Simulation summary

compound & space group & system & theory & result \\
\hline
SrS3 & - & (100)-oriented film, thickness ≈ 13 Å & DFT-HSE06 & electron affinity 3.61 eV \\
trigonal MoN & P3m1 & vanadium substituting for Mo, substitution level 1/18 & PET-OMAD-S (machine-learned potential) & substitution energy -1.92 eV \\
4Hb-TaS2 & P63/mmc & Sn_Ta defect (site 2 of 2), substitution level 1/12 & optB88-vdW & substitution energy 4.69 eV \\
trigonal Co2AlSi2 & P-3m1 & Zn_Co defect, substitution level 1/12 & DFT-r2SCAN & lattice constant a 3.933 Å; lattice constant c 4.582 Å; mean distance from the doped site to its 11 nearest neighbours 2.553 Å; change in volume per atom 2.038 % \\